Simulation summary

Q: What does rev-vdW-DF2 give for CCH2CH2CCCH2CHC* dissociation to CCH2CH2CCCHCHC* + H* at the (0001) surface of ruthenium (remark: not checked against measurements)?
A: The reaction energy for separately adsorbed reactants and products is -0.16 eV.

Task: estimate the optB88-vdW//rev-vdW-DF2 result for the reaction Mo(Cp)* + H* → Mo* + CpH* on Mo(321) (remark: this method puts whole depositions too far uphill).
Answer: reaction energy for separately adsorbed reactants and products 0.75 eV